PBE+D3(BJ) gives a freestanding sheet of 1T-SnSe2 (number of layers: 2) a cleavage energy E_cl of 0.4 J/m2.

DFT (PBEsol) gives a (100)-oriented Hf1 N3 Zr2 surface in C2/m (20.6-Å-thick slab) a density of electronic states g(E) within roughly 0.2 eV on either side of the Fermi level of 0.337 states/eV per atom.

r2SCAN+rVV10 predicts that a freestanding sheet of Bi1 Sb3 Te6 in Pm (number of layers: 2) has an IP of 4.8 eV.

DFT (PBEsol) gives magnesium on the aluminum site (Mg_Al) in Al1 O3 Sc1 in R32 (with 25% magnesium) a computed largest E_g near the Fermi energy of 4.354 eV and a computed occupied-unoccupied gap of 0.000 eV.

r2SCAN meta-GGA gives a freestanding sheet of Cd1 Pb1 Te2 in R3m (number of layers: 3) a computed smallest direct gap of 1.079 eV.

WC gives the (001) surface plane of thenardite (Na2SO4) (15.4-Å-thick slab) a computed band-gap energy of 5.1 eV.

revPBE gives a freestanding sheet of ordered CrI0.5Cl2.5 (remark: doubtful) a conduction band minimum below the vacuum level of 4.9 eV.

AM05 gives C1 Ge1 Si3 in Cm (remark: doubtful: it includes the strain energy of another functional's geometry) a ΔE_f of 0.2 eV per atom.

DFT (PBEsol) predicts that a (001)-oriented Cu3 Ni2 surface in Immm (19.0-Å-thick slab) has a computed band-gap energy of 0.0 eV.

WC predicts that Al2 F9 Fe1 in P-3m1 has a maximum spin magnetic moment on a single atom of 4.210 μB.

optB88-vdW predicts that the (110) surface of CsCl-type RuSi in Pm-3m (12.3 Å film) (remark: doubtful: it includes the strain energy of another functional's geometry) has an E_surf of 1.6 J/m2.

r2SCAN meta-GGA gives a freestanding sheet of Pt1 S3 Te1 Ti1 (remark: doubtful: it includes the strain energy of another functional's geometry) a ΔE_f of -0.8 eV per atom.

HSE06 hybrid DFT predicts that the (110) surface of RbNaTiF6 in F-43m (12.0 Å film) has a computed smallest direct gap of 6.455 eV.

MEAM (force field) predicts that a (100)-oriented Fe1 Ni3 surface in I4/mmm (5.2-Å-thick slab) has an E_surf of 2.1 J/m2.

DFT (PBE) predicts that Ag3 C4 Li1 Mg2 O12 in P1 (remark: doubtful) has a direction-averaged hole mass m_h (harmonic mean) of 6.293 mₑ.

revPBE predicts that a (010)-oriented ordered PtGe0.5Si0.5 surface in P21/m (7.3-Å-thick slab) has a density of electronic states g(E) within roughly 0.2 eV on either side of the Fermi level of 0.385 states/eV per atom.